## YBiO2Cl2, 2D sheet
GGA-PBE results
ionization energy: 7.08 eV

## Ga2AlAsSb2 (010) surface (space group #44), t_film = 8.5 Å
LAK results
ionization energy: 4.84 eV

## HfZrS2Se2 (space group #8), 2D sheet, number of layers: 2
DFT-LDA results
remark: doubtful
ionization energy: 5.86 eV

## CdHgZnS3 (11-20) surface (space group #156), t_film = 6.1 Å
GGA-PBE results
ionization energy: 5.86 eV